We ran PBEsol ΔSCF on HSE06 geometries on a Si atom (bonded to 4 O at 1.58 to 1.72 Å; 4.2 Å from the defect's centre; 0.9 Å into the amorphous SiO2 from the interface) at interstitial H (charge +1; 0.9 Å into the amorphous SiO2 from the interface) in a stack of all-amorphous HfO2-on-SiO2 stack (remark: atoms' shifts narrowly missed their lab check; one small model of the interface; the frozen core made Si's shifts 12% too large in test molecules) and found that its Si 2p core-level shift relative to the same atom in the defect-free structure is 0.28 eV, its contribution of initial-state effects to the silicon 2p XPS shift compared with the same atom without the defect is 0.27 eV and its final-state contribution to the Si 2p core-level shift relative to the same atom without the defect is 0.01 eV.
We ran PBEsol + non-self-consistent spin-orbit coupling on rescaled r2SCAN geometries on a free-standing 0.63 nm diameter [111] nanowire of Nb3Al (space group Pm-3n) (16 atoms per repeat, as Al4Nb12, 300 K, current along the wire) (remark: not checked against measurements; partly reconstructed from the ideal cut; functionals differ widely on its moments; its moments gain little, and may vanish with more k-points) and found that its ballistic conductance at E − EF = -0.2 eV is 1.63 G₀, its ballistic conductance at E − EF = -0.1 eV is 1.07 G₀, its ballistic conductance at E − EF = +0.1 eV is 1.22 G₀ and its ballistic conductance at E − EF = +0.2 eV is 1.64 G₀.
We ran optB88-vdW//rev-vdW-DF2 on the surface dissociation step CO(ad) → C(ad) + O(ad) on HfN(100), Hf/N termination (remark: not checked against measurements) and found that its ΔE of reaction with adsorbates at infinite separation is -0.25 eV.
We ran r2SCAN with semicore states on a Ga atom (bonded to 4 O at 1.80 to 1.91 Å) in amorphous Ga-Zn-O with Ga:Zn = 1:2 (pristine, quenched model 7) (remark: such values missed their lab check; a learned potential made the glass) and found that its ⁷¹Ga quadrupole coupling constant (C_Q) is 19.5 MHz.
When the aqueous cleavage of the Si-O bond of Si(OH)3-OB(OH)3⁻ (a cluster model of borosilicate glass) by HF with H3PO4 (1 M pre-complexed etchant, +3 explicit H2O, associative route) is calculated with LC-ωPBE-D3(BJ)/SMD//B3LYP-D4 (remark: this method missed its lab check; the change with temperature is unreliable), the decadic logarithm of the Eyring–Polanyi rate per bond in s⁻¹ at 80 °C with the pre-formed etchant complex at 1 mol dm⁻³ is 3.8 and the decadic logarithm of the Eyring–Polanyi rate per bond in s⁻¹ at 160 °C with the pre-formed etchant complex at 1 mol dm⁻³ is 5.4.
We ran r2SCAN with half a core hole on an O atom (neighbours Ga at 1.80 Å (which has 4 O), Ga at 1.83 Å (4 O), Zn at 2.03 Å (5 O)) in amorphous Ga-Zn-O with Ga:Zn = 5:1 (non-defective cell, melt-quench realization 7, spectrum broadened by 1 eV, photon energies calibrated using the experimental ZnO peak) (remark: not checked against measurements; a learned potential made the glass) and found that its oxygen K-edge photoabsorption cross section at peak 1 of 2 is 0.88 Mb and its O K-edge absorption cross section at the 2nd of 2 peaks is 1.06 Mb.
When the reaction Al(CH3CH(CH2)CH3)I* → AlI* + CH3CH(CH2)CH3* on Al/Cu-terminated θ-CuAl2(101) is calculated with r2SCAN+rVV10//rev-vdW-DF2 (remark: the same calculation in rev-vdW-DF2 missed its lab check), the activation barrier relative to the adsorbed reactant is 0.75 eV.
When a vacancy of O next to interstitial H in alpha-quartz GeO2 (space group P3121) (charge -1, C2 symmetry, local vibrational mode: the 3rd highest of 4, mostly of atoms other than the defect's H, in a phonon gap) is calculated with HSE06 at r2SCAN's lattice (remark: its lab check passed, but had no case like this; the structure may be metastable in r2SCAN), the harmonic vibrational frequency is 420 cm-1.
We ran optB88-vdW//rev-vdW-DF2 on SiH2Cl2* on Si-terminated TaSi2(10-12) precovered by CH3* at 7.9 nm⁻² (slab cell with a surface area of 1.53 nm²) (remark: the same calculation in rev-vdW-DF2 missed its lab check on clean surfaces; the surface itself rearranges; an adsorbed state may be short-lived; it may split as it lands; the layer has a lower arrangement that the search missed; it binds differently on the clean surface) and found that its ΔΔE_ads vs. clean surface (positive = weaker binding) is 0.25 eV.
We ran r2SCAN+rVV10 on the reaction P-O + HBr → P-Br + H-O of one molecule with one P-O bond in phosphosilicate glass with one P to eight Si (modelled as Si32P4O74) (at one 1.56 Å bond picked as typical, with the attacked P bonded to 4 O, and the leaving O to 1 P and 1 Si at an angle of 127° to the bond, with the molecule beside it, before it reacts) (remark: the glass is a bond-switching model) and found that its P···O separation of the attacked centre and the leaving atom is 1.56 Å, its separation between the P under attack and the incoming molecule's Br is 5.83 Å, its interatomic distance between the reacting molecule's Br and the migrating H is 1.42 Å and its distance between the leaving O and the transferred H is 6.08 Å.
When the etch step (*O)2SiF2 + Cl2(g) → (*O)SiClF2 + *OCl (Cl2 breaking the Si-O back bond; once the site has reacted with 1 HF) on a-SiO2 with a free-OH surface coverage of 1.4 groups/nm² (Si site with initial bond lengths Si-F 1.58, 1.58 Å and Si-O 1.59, 1.61 Å, breaking the 1.61 Å bond, 1.45 nm² cell) is calculated with r2SCAN+rVV10 (remark: this method missed its lab check on barriers; a lower path may exist; one patch of a glass that a learned potential made; one site of one small amorphous model; other bonds change too; the surface is metastable, as it has a lower form), the Ea (from the adsorbed state) is 2.81 eV, the ΔE‡ measured from the separated reactants is 2.43 eV, the reverse barrier height is 1.90 eV and the overall forward barrier (maximum energy rise between any two states in reaction order) is 2.81 eV.
When SiH3(NMe2) adsorbed on fluorinated bixbyite Y2O3(111), with 9.3 F per nm² (molecularly adsorbed at 0.52 per nm²) is calculated with rev-vdW-DF2//r2SCAN+rVV10 (remark: not checked against measurements; one of several forms of this termination), the adsorption energy E_ads (negative = exothermic) is -0.81 eV.
When gaseous PbCl4 (name: lead tetrachloride) is calculated with binary-encounter-Bethe (BEB) theory on G0W0 levels//ωB97X-D3(BJ) (remark: not checked against measurements; too low, as an outer core shell is left out), the ionization rate constant Kiz for Maxwellian electrons at Te = 2 eV is 2.5e-16 m³/s, the ionization rate constant Kiz for Maxwellian electrons at Te = 3 eV is 2.7e-15 m³/s, the ionization rate constant Kiz for Maxwellian electrons at Te = 5 eV is 2.1e-14 m³/s and the ionization rate constant Kiz for Maxwellian electrons at Te = 10 eV is 1.2e-13 m³/s.
We ran LAK on r2SCAN geometries on a Zn atom (bonded to 3 O; to 4 O without the defect; 1.94 Å from the defect) at an O vacancy (charge 0; the missing O was bonded to 1 In and 3 Zn; nearest metals In at 1.4 Å, Zn at 1.9 Å, Zn at 2.0 Å, Zn at 2.2 Å and Zn at 3.2 Å) in amorphous In-Ga-Zn oxide (In:Ga:Zn = 2:1:3) (remark: such values missed their lab check; a learned potential made the glass) and found that its C_Q (e²qQ/h) of ⁶⁷Zn is -15.6 MHz.
We ran BEEF-vdW on rev-vdW-DF2 geometries on an ordered monolayer of the carboxylic acid C19H38O2 (R-COOH → RCOO* + ½ H2, R = octadecyl) on (110) face of bare molybdenum (remark: not checked against measurements; a small difference, which magnifies errors; at one density or more, a carboxylate has bent over, and binds through its carbon too) and found that its ΔE_rxn per additional molecule for a coverage change from 4.09 to 4.77 nm⁻² (exothermic if negative) is -3.2 eV.
We ran r2SCAN+rVV10//rev-vdW-DF2 on the surface reaction N2* → 2 N* over the Al-terminated (10-11) plane of Ni2Al3 (remark: the same calculation in rev-vdW-DF2 missed its lab check) and found that its activation barrier relative to the adsorbed reactant is 1.14 eV and its saddle-point energy with respect to the gaseous reactant is -0.21 eV.
We ran LAK on r2SCAN geometries on In-site-doped InGaZnO4 (R3m, Ta/(Ta + In) = 4 at.%, N_Ta = 4.9×10²⁰ cm⁻³) (crystal with separate Ga and Zn layers, neutral dopants in a periodic supercell, undoped r2SCAN lattice parameters, without SOC) (remark: the same calculation in HSE06 missed its lab check) and found that its optical m* for n-type carriers is 0.523 m0 and its unscreened plasma frequency is 1.61 eV.
We ran r2SCAN meta-GGA on an In atom (bonded to 6 O; to 5 O without the defect; 3.68 Å from the defect) at an O vacancy (charge 0; the missing O was bonded to 1 In and 2 Ga; nearest metals Ga at 1.5 Å, In at 1.9 Å, Ga at 2.4 Å, In at 3.2 Å and Ga at 3.6 Å) in amorphous In-Ga oxide (In:Ga = 1:2) (remark: not checked against measurements; a learned potential made the glass; with the core hole its sign may differ) and found that its In 1s XPS binding energy shift (initial-state approximation) referenced to the mean of all In sites in the defect-free film is -0.15 eV and its initial-state chemical shift of the In 1s XPS binding energy from the same atom's defect-free value is -0.08 eV.
We ran HSE06 hybrid DFT on Zr on Hf's site next to interstitial H in monoclinic HfO2 (space group P21/c) (charge 0, spin 1/2, about C1 symmetry, nucleus: Zr with 7 O at 2.14 to 2.25 Å and 1 H at 2.34 Å, part of the defect and with the most spin) (remark: hardly checked against measurements for such a metal; this charge is never the stable one; the orbital term is left out, and may be large; the isotropic part lacks core polarization) and found that its Zr-91 spin-dipolar hyperfine constant A_dip (A∥ = A_iso + 2A_dip) is -14.5 MHz.
When Hf0.5Zr0.5O2:(Y,Ta) in the polar Pca2₁ phase, on 6.25% and 6.25% of cation sites respectively (film orientation (001), biaxial strain 0%, one Hf14Zr14Y2Ta2O64 SQS, switching path: uniform, polar ↔ spacer layer swap) is calculated with HSE06 on r2SCAN+rVV10 geometries (remark: not checked against measurements), the ferroelectric switching barrier is 50.6 meV per formula unit.
We ran LAK on r2SCAN geometries on an In atom (bonded to 5 O; 2.49 Å from the defect) at interstitial H (charge -1; as a hydroxyl; nearest metals In at 2.5 Å, In at 2.5 Å, In at 2.6 Å, In at 2.8 Å and In at 3.2 Å) in amorphous In-Ga-O with In:Ga = 3:1 (remark: such values missed their lab check, which had only other elements; a learned potential made the glass; metals trap two of the electrons, and in HSE06 such forms are almost never as stable as charge +1; includes a lasting rearrangement of the glass) and found that its C_Q (e²qQ/h) of ¹¹⁵In is 328 MHz.
When an As vacancy near the interface of Al2O3 on As-terminated In0.5Ga0.5As(001) (9.7 Å into the In0.5Ga0.5As from interface 1, the upper As-terminated (001) face of In0.5Ga0.5As against Al2O3, at a site bonded to 2 Ga + 2 In, Fermi level at the VBM of In0.5Ga0.5As, against grey As) is calculated with r2SCAN meta-GGA (remark: one site in one model; the defect moves or rebonds away from this site; not converged with the cell's size; not checked against measurements), the defect formation energy in charge state -3 is 4.68 eV.
When Pt replacing Ga in ZnInGaO4 (space group R3m, rhombohedral) (ordered approximant, 1×10²⁶ neutral defects/m³, unpaired electrons per defect: 1) is calculated with PBEsol (partly with r2SCAN force constants) + T-matrix and Boltzmann transport (remark: the same calculation in r2SCAN missed its lab check; leaves out scattering by the defect's spin or reorientation; the real, disordered material conducts heat much less well), the in-plane (⊥ c) lattice thermal conductivity at 300 K is 16.0 W/m-K and the phonon thermal conductivity parallel to the c-axis at T = 300 K is 12.1 W/m-K.
When the gas-phase protolysis WOClI3 + HI → WOI4 + HCl is calculated with transition-state theory with Eckart tunneling on PBE0-D3(BJ)//ωB97X-D3(BJ) (remark: the same calculation in ωB97M-V missed its lab check on rates), the common logarithm of the high-pressure limiting rate coefficient in cm³ molecule⁻¹ s⁻¹ at 100 °C is -19.0, the common logarithm of the high-pressure limiting rate coefficient in cm³ molecule⁻¹ s⁻¹ at 200 °C is -18.0, the common logarithm of the high-pressure limiting rate coefficient in cm³ molecule⁻¹ s⁻¹ at 300 °C is -17.3 and the common logarithm of the high-pressure limiting rate coefficient in cm³ molecule⁻¹ s⁻¹ at 400 °C is -16.8.
When the V_O + 2H defect close to the Al2O3/GaN(0001) interface (a-Al2O3/GaN(0001) Ga-face, interface 1, 4.8 Å into the a-Al2O3) is calculated with HSE06 hybrid DFT (remark: one site in one model; the passivant doesn't stay bonded at the defect; this method missed its lab check), the isotropic hyperfine coupling constant A_iso of the 27Al nucleus with the most spin density, charge state +3 is 681.6 MHz.
We ran PBEsol on HSE06 geometries on S replacing O in monoclinic ZrO2 (charge +1, spin 1/2, on the O site with 3 Zr at a mean 2.09 Å, about C1 symmetry, nucleus: Zr with 6 O at 2.07 to 2.20 Å and 1 S at 2.47 Å, 2.47 Å from the atom with the most spin) (remark: this charge is never the stable one; the isotropic part lacks core polarization) and found that its Zr-91 spin-dipolar hyperfine constant A_dip (A∥ = A_iso + 2A_dip) is 0.43 MHz.
When the product complex of the gas-phase abstraction Cu(P(CH3)3)(acac) + O → Cu(CH3C(O)CHC(CH2)O)(P(CH3)3) + OH (triplet; acac: acetylacetonate) is calculated with PBE0-D3(BJ)//ωB97X-D3(BJ) (remark: not checked against measurements), the relative enthalpy ΔH at 298 K (isolated reactants taken as zero) is -235.0 kJ mol⁻¹.
We ran r2SCAN+rVV10 on a C atom (bonded to 3 H and N; C-N 1.50 Å; one of 3 alike) of intact adsorbed Hf(NEtMe)4 on bare β-Si3N4(0001) (coverage 0.67 per nm²) (remark: the surface is metastable, as it has a lower form; partly dissociated, with a bond stretched by over 18%) and found that its min. C-H bond distance is 1.08 Å, its longest C–H bond length is 1.09 Å and its perpendicular height above the outermost heavy atom of the adsorbate-free substrate is 2.3 Å.
When the gas-phase dissociation TiH(vinyl)3 → TiH(vinyl)2 + C2H3 is calculated with B2GP-PLYP-D3(BJ)//ωB97X-D3(BJ) (remark: not checked against measurements), the bond dissociation energy (BDE) at 0 K is 2.98 eV.
When the nearest metal to an H on metal at interstitial H (charge -1) in amorphous In-Ga-O with In:Ga = 1:5 is calculated with HSE06 ΔSCF on r2SCAN geometries (remark: not checked against measurements; a learned potential made the glass; some sites include a lasting rearrangement of the glass; most sites probably have a lower form), the 1σ of the Ga 2p CLS (N = 29 sites with Ga as that atom) is 0.25 eV.
We ran HSE06 hybrid DFT on interstitial H near the interface of Si3N4 on GaN(1-100) (1.3 Å into the amorphous Si3N4 from interface 2, bonded to 1 N at charge +1, bonded to 1 Si at charge -1) (remark: one site in one model; one charge is only metastable; the H stays a proton, with its electrons on the stack's own atoms; its depth differs with its charge; this method missed its lab check) and found that its (+1/0) charge transition level above the VBM of GaN is 5.12 eV, its conduction band minimum of GaN minus the (+1/0) charge transition level is -1.91 eV, its +1/0 CTL referenced to the VBM of amorphous Si3N4 is 4.12 eV and its thermodynamic transition level (+1/0), energy below the conduction band minimum of amorphous Si3N4 is 0.32 eV.
When Ta replacing Al in wurtzite AlN (space group P6_3mc, hexagonal) (q = +1, 1 unpaired spin) is calculated with HSE06 hybrid DFT (remark: from a small supercell, whose images affect the defect strongly; the force constants are rough), the smallest eigenvalue of the on-site force-constant matrix of Ta is 21.1 eV/Å², the on-site force constant of Ta along the intermediate principal axis is 23.7 eV/Å² and the on-site IFC of Ta (stiffest axis) is 32.3 eV/Å².